Calculated properties

[r2SCAN meta-GGA] Li2PdAl in F-43m: elastic stiffness constant C44 = 51.85 GPa, Hill-averaged Poisson ratio = 0.300, isotropic aggregate V_P = 5.153 km s⁻¹, S-wave velocity of the polycrystalline material = 2.752 km s⁻¹, θ_D from elastic constants = 379.4 K
[DFT-LDA] Rh₃IrAl₄ in P4/mmm, No. 123, -1% biaxial strain in the (110) plane: electronic density of states near the Fermi level (within about 0.2 eV) = 0.292 states/eV per atom
[r2SCAN meta-GGA] LiAgSc₂Se₄ in I-4, No. 82: bulk modulus B_0 = 40 GPa
[rev-vdW-DF2] InAl₂N₂Sb in P3m1, No. 156: heat of formation = -0.24 eV per atom